First-principles data

* AuWSe₃ (P2₁/m): r²SCAN+rVV10 calculated Eg 0.3 eV
* La2GaSi (P21/m): r²SCAN calculated Eg 0.0 eV
* CdSn₂Sb₂ (I4₁/amd): r²SCAN+rVV10 calculated Eg 0.0 eV
* Cs₂Cd₃S₆ (C2/c): r²SCAN+rVV10 calculated Eg 2.1 eV
* Sr3ScMoO6 (R-3c): r²SCAN calculated Eg 1.3 eV
* Rh₄O₃ (P4̄m2): r²SCAN calculated Eg 0.0 eV
* Rb₃IrO₄ (I4/mmm): r²SCAN calculated Eg 0.5 eV
* Mn₂CuAl (C2/m): r²SCAN calculated Eg 0.0 eV
* RbLaReTcO6 (C2/m): HSE06 calculated Eg 1.8 eV
* Cu₃Sn₂O₅ (Cmc2₁): HSE06+D3 calculated Eg 0.0 eV
* Nb₂₁Si₈ (P4/mbm), without spin polarization: r²SCAN calculated Eg 0.0 eV
* CuFeSe₂ (P1): r²SCAN+rVV10 calculated Eg 0.4 eV
* BaCdAs₂ (Imm2): HSEsol calculated Eg 0.2 eV
* Ca₂NI (R3̄m): HSE06 calculated Eg 3.3 eV
* Th₃Ga₂S₂ (Immm): HSE06 calculated Eg 0.0 eV
* AuSnF₃ (P2₁/m): r²SCAN+rVV10 calculated Eg 0.0 eV
* wurtzite AlN (P6₃mc): an optimally tuned hybrid calculated Eg 6.5 eV [experimental value: band gap 6.05 eV (2H, direct)]
* FeScMoO₄ (Imma): r²SCAN+U calculated Eg 2.6 eV
* YSn (Cmcm): r²SCAN calculated Eg 0.0 eV
* Ba₄HfIr₂O₁₂ (R3̄m): HSE06 calculated Eg 2.0 eV
* CaIr5Si3 (P21/m): r²SCAN calculated Eg 0.0 eV
* TiW₃Si₂ (P6₁22): r²SCAN calculated Eg 0.0 eV
* Li3Mg2OsO6 (Fddd): HSE06 calculated Eg 2.9 eV
* Ge₂ON₂ (C2/m): HSE06 calculated Eg 2.4 eV